{"formula": "second intermediate in the aqueous cleavage of the Si-P bond of SiF3-PH2 (a cluster model of phosphorus-doped silicon) by water", "case": "3 further explicit waters, in pure water, associative path; at this point: adduct", "xc": "B3LYP-D4/C-PCM", "Si–P distance to the leaving group [Å]": 2.265, "d(Si–O) of the new bond [Å]": 1.693, "angle between the newly formed bond and the leaving-group bond [°]": 119}